Computed values

When Cr on Si's site in Si2N2O in Cmc21 (net spin 3 μB at charge -3 and 4 μB at charge -4) is calculated with DD-r²SCAN (remark: one charge is never the lowest (negative U); the same atoms are lower as another defect; the spin is unsure; an unsure charge correction; such values missed their lab check), the emission FWHM at 0 K for hole capture in charge state -4 is 0.58 eV.

We ran HISS + transition-state theory with r²SCAN prefactors on H interstitial in amorphous Ga₂O₃ (number of atoms: 180, sample index: 5) (remark: a learned potential made the glass; the activation energy is too high, to judge by measurements) and found that its base-10 logarithm of the defect diffusivity in cm²/s at 100 °C, Fermi energy at the conduction band edge, with trapping at charge -1 is -34.2, its base-10 logarithm of the defect diffusivity in cm²/s at 200 °C, Fermi energy at the conduction band edge, with trapping at charge -1 is -27.3, its base-10 logarithm of the defect diffusivity in cm²/s at 300 °C, Fermi energy at the conduction band edge, with trapping at charge -1 is -22.8 and its base-10 logarithm of the defect diffusivity in cm²/s at 400 °C, Fermi energy at the conduction band edge, with trapping at charge -1 is -19.6.

We ran RPBE//rev-vdW-DF2 on the reaction of gaseous Ni(PF₃)₄ with 1/2 equivalents of gaseous [AlCl₃]2 and 3/2 equivalents of gaseous H₂ to give solid NiAl, 4 PF₃(g) and 3 HCl(g) (remark: this method missed its lab check, putting depositions too far uphill) and found that its Gibbs free energy of reaction at 200 °C and 1 bar partial pressure of each gas is 0.24 eV and its Gibbs free energy of reaction at 300 °C and 1 bar partial pressure of each gas is -0.39 eV.

When the second intermediate in the aqueous cleavage of the Ge-Ge bond of Ge(GeH3)(OH)F-GeH3 (a cluster model of germanium) by F⁻ (3 further explicit waters, etchant at 1 mol/L, associative path; at this point: with the bond broken and a new group on the center) is calculated with ωB97M-V/SMD//B3LYP-D4, the central Ge atomic charge (IAO) is 1.42 e and the leaving Ge atom charge (IAO) is -0.40 e.

When an O atom (bonded to 3 Ga; 3.59 Å from the defect) at an O vacancy holding two H (charge 0; as two H on metals; the missing O was bonded to 3 Ga; nearest metals Ga at 1.7 Å, Ga at 1.9 Å, Ga at 2.0 Å, Ga at 3.2 Å and Zn at 3.2 Å) in gallium zinc oxide (amorphous, 5 Ga per 1 Zn) is calculated with r2SCAN meta-GGA (remark: not checked against measurements; a learned potential made the glass; includes a lasting rearrangement of the glass; with the core hole its sign may differ), the initial-state O 1s core-level binding energy shift relative to the O average in the defect-free film is -0.14 eV and the change in the atom's initial-state O 1s binding energy on introducing the defect is -0.41 eV.

When polar orthorhombic (Pca21) ZrO₂ with La on 6.25% of the cation sites and Nb on 6.25% of the cation sites (epitaxially strained to the (001) plane of the polar phase at +2% biaxial strain, in its own lowest-energy orientation, single Zr₂₈La₂Nb₂O₆₄ SQS) is calculated with DFT-LDA (remark: not checked against measurements), the shortest cell edge in the pseudocubic setting is 4.980 Å, the intermediate pseudo-cubic cell parameter is 5.153 Å and the longest pseudocubic lattice constant is 5.335 Å.

When a loss peak (mostly the O-H stretch of weakly hydrogen-bonded OH bonded to Si; the higher in wavenumber of 2 such) in the infrared difference spectrum (after less before, reacting groups only, field normal to the surface, 20 cm-1 line width) of the step O-H* + SiMe3(NEt2) → O-SiMe2(NEt2)* + CH4 on (101) surface of α-cristobalite SiO₂ with 4.9 Q³ silanols/nm² (1.6 nm² surface cell) is calculated with r²SCAN+rVV10 (remark: such values missed their lab check in r2SCAN+rVV10; the product may have lower forms), the harmonic vibrational wavenumber ν̃ is 3773 1/cm.

When a fluorine atom occupying an oxygen lattice site complexed with a niobium atom occupying a zirconium lattice site (F_O–Nb_Zr) in m-ZrO₂ (charge 0, spin 1, on the O site with 3 Zr at a mean 2.09 Å, about C1 symmetry, nucleus: O with 2 Zr at 2.04 to 2.07 Å and 1 Nb at 2.13 Å, 2.13 Å from the atom with the most spin) is calculated with r²SCAN on HSE06 geometries (remark: in a test radical the isotropic part was over 25% off the all-electron value), the a_iso(¹⁷O) is -0.83 MHz and the electron–nuclear dipolar coupling constant T for ¹⁷O (A∥ = A_iso + 2T) is -0.87 MHz.

We ran DLPNO-CCSD(T)/CBS//B3LYP-D4 plus ωB97M-V/SMD solvation on the reaction of OH⁻(aq) with the low-k SiOCH model cluster Si(OH)₃-CH₃ that cleaves the Si–C bond (no further explicit waters, etchant at 1 mol/L, associative path) (remark: this method missed its lab check; with so few waters the separated reactants lie too high, so the etchant seems too reactive) and found that its Gibbs free energy of association of the separated reactants into the reactant complex at 25 °C is -44.1 kJ mol⁻¹, its Gibbs free energy of the first transition state (Si-O bond formation) relative to the separated reactants at 25 °C is 15.9 kJ mol⁻¹, its G_rel of the intermediate (adduct, 25 °C, separated reactants as reference) is -11.3 kJ mol⁻¹, its Gibbs energy at 25 °C of the second transition state, where the Si–C bond is cleaved and hydrogen is transferred, referenced to infinitely separated reactants is 70.1 kJ mol⁻¹ and its product-complex free energy at 25 °C, referenced to the free reactants is -130.5 kJ mol⁻¹.

When the recoil ejection of NH3 from the surface of AlN(0001), with NH2 on three in four of the top Al atoms and NH3 on the rest (kick along the outward normal to the group NH3 as a whole, which has 1 N-Al bond to the surface and whose N lies 0.61 Å below the highest atom, 1.00 nm² cell at 0 K) is calculated with r²SCAN molecular dynamics (remark: not checked against measurements; may be off, as the trajectory didn't conserve energy well; the threshold for a recoil of one of its atoms alone could be quite different), the threshold recoil energy is 2.55 eV and the threshold recoil energy / frozen-atom removal energy is 1.04.

When an O atom (bonded to 2 In and 1 Ga; 2.66 Å from the defect) at an O vacancy with one H 2.5 Å away (charge -1; as H on metal; the missing O was bonded to 3 In; the metals nearest to the vacant site are In at 1.6 Å, In at 1.9 Å, In at 2.2 Å, Ga at 3.2 Å and In at 3.5 Å) in indium gallium oxide (amorphous, 1 In per 1 Ga) is calculated with LAK on r²SCAN geometries (remark: such values missed their lab check; a learned potential made the glass; metals trap two of the electrons, and in HSE06 such forms are almost never as stable as charge +1), the ¹⁷O quadrupole coupling C_Q (eQV_zz/h) is 4.78 MHz.

We ran PBE0-D3(BJ)//ωB97X-D3(BJ) on the gas-phase reaction SiH₃N(CH₃)₂ + (CH₃)₂NNH₂ → SiH₃NHN(CH₃)₂ + HN(CH₃)₂ (remark: the same calculation in ωB97M-V missed its lab check on activation energies) and found that its ΔH‡(298 K) relative to separated reactants on the singlet surface is 79.8 kJ mol⁻¹.

We ran DFT (PBEsol) on the band of the up-and-down vibration of H bonded to three Ru (one mode per cell) at the reacting site after the step RuCp2 → C10H9Ru* + H* (RuCp2 dissociates at a C-H bond of a ring) on Ru(0001) (clean) (1.0 nm² surface cell) (remark: not checked against measurements; the product may have lower forms) and found that its integrated IR absorption intensity per cell, polarised along the surface normal is 0.0 km/mol.

We ran r²SCAN on r²SCAN+rVV10 geometries on the reaction Si-O + HCl → Si-Cl + H-O of one molecule with one Si-O bond in Al₂SiO₅ in the amorphous state (one typical bond, r = 1.63 Å, θ(Si–O–Si) = 137°, nearest neighbors of attacked Si: 4 O, of leaving O: 2 Si) (remark: the same calculation in r2SCAN+rVV10 missed its lab check on reaction energies; a learned potential made the glass; other bonds change too; the search is unsure in glasses with a metal; includes a lasting rearrangement of the glass) and found that its ΔE_rxn (vs. free molecule + empty glass, negative = favourable) is 1.63 eV.

We ran G0W0@ωB97X-D3(BJ)//ωB97X-D3(BJ) on gaseous GaClI (name: chloroiodogallium) (remark: not checked against measurements) and found that its binding energy of the occupied level numbered 7 from the HOMO, degenerate sets counted once is 14.5 eV, its binding energy of the occupied level numbered 8 from the HOMO, degenerate sets counted once is 15.1 eV, its binding energy of the occupied level numbered 9 from the HOMO, degenerate sets counted once is 21.3 eV, its binding energy of the occupied level numbered 10 from the HOMO, degenerate sets counted once is 24.7 eV, its binding energy of the occupied level numbered 11 from the HOMO, degenerate sets counted once is 24.9 eV and its binding energy of the occupied level numbered 12 from the HOMO, degenerate sets counted once is 27.5 eV.

We ran PBEsol on r²SCAN+rVV10 geometries on a free-standing (010) film of 6 cation layers cut from antipolar orthorhombic (Pbca) HfO2 (indexed on a 10.0 × 5.2 × 5.0 Å cell, with 2 × (O replaced by NH) on each face per 50 Å² cell) (remark: not checked against measurements) and found that its surface formation energy (mean of both faces, relative to the crystal and free NH3 and H2O at 0 K) is 2.3 J/m^2, its energy with respect to the bulk monoclinic (P21/c) phase and isolated NH₃ and H₂O molecules at 0 K is 643.5 meV per cation and its energy of the parent bulk crystal relative to the bulk monoclinic (P21/c) phase is 42.3 meV per cation.

When a Ga atom (bonded to 4 O and 1 H; to 5 O without the defect; 1.82 Å from the defect) at an O vacancy holding one H (charge -1; as H on metal; the missing O was bonded to 1 In, 1 Ga and 1 Zn; nearest metals Zn at 2.2 Å, Ga at 2.2 Å, In at 2.5 Å, Ga at 2.8 Å and Zn at 3.1 Å) in amorphous indium gallium zinc oxide with an atomic ratio of In:Ga:Zn = 1:4:1 is calculated with HSE06 on r²SCAN geometries (remark: such values missed their lab check; a learned potential made the glass; it may ionize in a larger cell; metals trap two of the electrons, and in HSE06 such forms are almost never as stable as charge +1), the C_Q(⁷¹Ga) is -12.3 MHz.

We ran PBE0-D3(BJ)//ωB97X-D3(BJ) on the polar dissociation of gaseous GeCl₃(NiPr₂) under electron impact (negative ion: GeCl₃⁻, positive ion: rearranged NiPr₂⁺) (remark: not checked against measurements) and found that its thermochemical threshold at 0 K is 3.78 eV.

When an O atom (bonded to 5 In at 2.19 to 2.46 Å) in amorphous indium gallium zinc oxide with an atomic ratio of In:Ga:Zn = 4:1:1 (quenched structure 6, no defects) is calculated with LAK on r²SCAN geometries (remark: such values missed their lab check; a learned potential made the glass), the ¹⁷O quadrupole coupling C_Q (eQV_zz/h) is 1.17 MHz.

When Mo₂C in Pbcn, orthorhombic (ζ-Fe₂N type, a < c < b, shear system (100)[001] with the other five stress components relaxed) is calculated with r2SCAN meta-GGA (remark: not checked against measurements), the engineering shear strain γ_m corresponding to the stress maximum is 17.5 %.

We ran HSE06 on r²SCAN+rVV10 geometries on (Mg, Ge) co-doped layered hexagonal GaN with 8.33% Mg and 8.33% Ge on the cation sites, layers held flat (no applied stress, one SQS realization with cell contents Ga₄₀Mg₄Ge₄N₄₈) (remark: not checked against measurements) and found that its energy relative to the wurtzite phase is 437.8 meV per formula unit.

When ruthenium at an interstitial site (Ruᵢ) in zinc-blende CdTe is calculated with HSE06 hybrid DFT (remark: a lower state may be missing; this method missed its lab check), the lowest thermodynamically stable charge state is 0.00 e.

We ran HSE06 hybrid DFT on a fluorine atom occupying a nitrogen lattice site complexed with a manganese atom occupying a gallium lattice site (F_N–Mn_Ga) in alpha-GaN (charge +1, spin 5/2, about Cs symmetry, nucleus: Ga with 4 N at 1.92 to 1.96 Å, 3.08 Å from the atom with the most spin, mean of 2 alike) (remark: the sign means little, as η is near 1) and found that its C_Q(⁶⁹Ga) is -5.82 MHz and its asymmetry parameter η is 0.96.

When the reaction Ir(EtCp)(chd)* → Ir(EtCp)* + chd* on Ir(100) (chd: 1,3-cyclohexadiene) is calculated with optB88-vdW//rev-vdW-DF2 (remark: the same calculation in rev-vdW-DF2 missed its lab check; a much lower path may exist; DFT didn't follow the whole path), the E_a,app (from the gas-phase reactant) is 0.93 eV.